Relaxed structures from a DFT study of Au on Si's site in SiC (F-43m); 3C polytype

They can include metastable forms, forms that only their symmetry keeps from distorting, and reference structures, such as a clean host or a free molecule. Many lattices were held, and may come from another functional. Learned potentials proposed many of the starting structures, and made any amorphous part.

A supercell with the defect (1 Au, 108 C and 107 Si atoms, charge -2, net moment 1 μB), relaxed in HSE06:
216
Lattice="0 13.0701 0 -13.0701 0 0 0 0 13.0701" pbc="T T T"
Si -13.065 0.002 0.006
Si -2.179 2.178 0.002
Si -13.067 4.356 0.001
Si -4.362 4.352 0.005
Si -6.534 6.537 0.002
Si -2.177 6.534 0
Si -8.713 8.714 0
Si -0.001 8.711 0
Si -10.889 10.892 0.004
Si -2.178 10.892 -0.001
C -7.497 0.943 0.916
C -9.92 3.414 0.939
C -11.978 1.084 1.091
C -3.27 1.089 1.089
C -5.448 3.27 1.087
C -1.087 3.267 1.09
C -3.265 5.448 1.088
C -11.997 5.462 1.091
C -7.618 5.458 1.086
C -9.803 7.624 1.089
C -5.44 7.629 1.087
C -1.094 7.628 1.089
C -11.986 9.798 1.088
C -7.623 9.802 1.088
C -3.261 9.797 1.088
C -9.806 11.971 1.085
C -5.425 11.959 1.085
C -1.092 11.978 1.088
Si -2.179 0.001 2.178
Si -13.059 2.177 2.18
Au -8.704 2.168 2.189
Si -4.37 2.18 2.176
Si -10.887 4.363 2.183
Si -6.534 4.366 2.193
Si -2.179 4.355 2.179
Si -8.712 6.531 2.18
Si -4.345 6.545 2.18
Si -0.006 6.54 2.178
Si -10.893 8.714 2.179
Si -6.535 8.714 2.178
Si -2.178 8.713 2.179
Si -8.715 10.898 2.177
Si -4.35 10.885 2.175
Si -0.011 10.881 2.181
Si -10.89 13.059 2.2
Si -6.541 13.065 2.156
C -5.456 1.092 3.266
C -1.088 1.089 3.268
C -11.977 3.265 3.273
C -3.27 3.268 3.268
C -1.09 5.446 3.27
C -9.802 5.456 3.276
C -5.417 5.476 3.266
C -11.985 7.627 3.27
C -7.623 7.625 3.269
C -3.259 7.632 3.269
C -9.804 9.802 3.269
C -5.443 9.801 3.269
C -1.099 9.794 3.269
C -12.012 11.95 3.267
C -7.627 11.977 3.27
C -3.268 11.981 3.268
C -9.953 0.932 3.425
C -7.495 3.44 3.416
Si -4.367 0.007 4.35
Si -10.89 2.156 4.369
Si -6.541 2.202 4.363
Si -2.179 2.179 4.355
Si -13.065 4.351 4.355
Si -8.701 4.372 4.376
Si -4.36 4.362 4.357
Si -10.89 6.536 4.357
Si -6.533 6.533 4.361
Si -2.178 6.535 4.358
Si -8.714 8.714 4.358
Si -4.356 8.714 4.358
Si -0.003 8.714 4.358
Si -10.897 10.893 4.36
Si -6.54 10.896 4.352
Si -2.181 10.893 4.357
Si -13.067 13.067 4.36
Si -8.737 13.057 4.37
C -3.268 1.088 5.446
C -1.092 3.269 5.448
C -11.982 5.447 5.448
C -3.264 5.449 5.449
C -5.441 7.629 5.449
C -1.09 7.624 5.448
C -7.623 9.8 5.449
C -3.268 9.803 5.447
C -5.447 11.981 5.446
C -1.095 11.978 5.449
C -12.012 1.09 5.477
C -7.626 1.087 5.45
C -9.806 3.272 5.456
C -5.423 3.271 5.469
C -7.627 5.481 5.482
C -9.806 7.629 5.451
C -11.987 9.798 5.45
C -9.805 11.947 5.479
Si -6.54 0.005 6.531
Si -2.18 -0.001 6.534
Si -8.715 2.179 6.53
Si -4.35 2.182 6.542
Si -0.011 2.175 6.546
Si -10.889 4.353 6.535
Si -6.535 4.363 6.535
Si -2.178 4.358 6.535
Si -8.712 6.549 6.55
Si -4.356 6.536 6.535
Si 0 6.534 6.535
Si -10.895 8.714 6.537
Si -6.534 8.713 6.536
Si -2.179 8.714 6.535
Si -8.716 10.879 6.547
Si -4.358 10.894 6.533
Si -0.003 10.892 6.535
Si -10.897 13.067 6.534
C -9.805 1.087 7.625
C -5.443 1.088 7.626
C -1.1 1.088 7.633
C -11.986 3.269 7.629
C -7.623 3.269 7.625
C -3.26 3.269 7.63
C -1.09 5.447 7.626
C -9.806 5.45 7.63
C -5.441 5.45 7.629
C -11.984 7.624 7.626
C -7.623 7.635 7.634
C -3.266 7.625 7.626
C -9.805 9.793 7.634
C -5.443 9.803 7.624
C -1.091 9.801 7.626
C -11.987 11.976 7.629
C -7.623 11.977 7.627
C -3.268 11.979 7.624
Si -8.714 -0.001 8.713
Si -4.356 -0.001 8.714
Si -10.893 2.177 8.713
Si -6.534 2.179 8.713
Si -2.178 2.178 8.714
Si -8.713 4.358 8.713
Si -4.354 4.358 8.713
Si -0.001 4.357 8.716
Si -10.893 6.535 8.716
Si -6.533 6.538 8.712
Si -2.178 6.535 8.714
Si -8.713 8.712 8.714
Si -4.356 8.714 8.713
Si -0.001 8.713 8.714
Si -10.895 10.89 8.713
Si -6.533 10.891 8.713
Si -2.179 10.892 8.713
Si -0.003 13.068 8.712
C -11.985 1.086 9.799
C -7.623 1.087 9.802
C -3.259 1.088 9.795
C -9.804 3.268 9.802
C -5.44 3.27 9.798
C -1.094 3.268 9.799
C -11.984 5.448 9.802
C -3.265 5.447 9.803
C -7.621 5.45 9.798
C -9.804 7.631 9.796
C -5.442 7.625 9.802
C -1.09 7.624 9.803
C -11.984 9.8 9.803
C -7.623 9.793 9.792
C -3.266 9.801 9.802
C -9.806 11.975 9.798
C -5.441 11.977 9.798
C -1.091 11.978 9.803
Si -10.89 -0.001 10.89
Si -2.178 -0.001 10.891
Si -8.712 2.177 10.895
Si -4.345 2.177 10.881
Si -0.006 2.178 10.886
Si -10.89 4.358 10.894
Si -6.534 4.354 10.889
Si -2.177 4.357 10.894
Si -8.712 6.546 10.881
Si -4.356 6.534 10.893
Si 0 6.534 10.893
Si -10.894 8.711 10.892
Si -6.533 8.714 10.889
Si -2.178 8.712 10.893
Si -8.713 10.877 10.878
Si -4.356 10.892 10.891
Si 0 10.892 10.893
Si -6.533 13.066 10.894
C -7.627 11.945 11.946
C -9.803 1.081 11.97
C -5.417 1.091 11.951
C -1.091 1.087 11.98
C -11.997 3.265 11.963
C -7.618 3.271 11.968
C -3.264 3.269 11.979
C -5.444 5.448 11.979
C -1.09 5.447 11.98
C -9.798 5.472 11.955
C -11.984 7.625 11.979
C -7.621 7.628 11.977
C -3.265 7.624 11.98
C -9.806 9.797 11.977
C -5.441 9.799 11.977
C -1.09 9.801 11.98
C -11.982 11.978 11.979
C -3.264 11.978 11.977
Si -4.36 0 13.065
Si -10.888 2.174 13.063
Si -6.534 2.165 13.06
Si -8.704 4.372 13.055
Si -10.89 6.533 13.068
Si -4.355 8.714 13.069
Si -6.536 10.893 13.064
Si -8.703 13.052 13.054
